DFT results

monoclinic HfO2 (P2_1/c), point defect Ta_i, net spin 1 μB at charge -2 and 0 μB at charge -3
functional: r²SCAN
remark: one charge is never the lowest (negative U); one charge would lose its carrier to a band; such energies were too low in their lab check
vertical optical transition energy for electron ionization at q = -3: 0.51 eV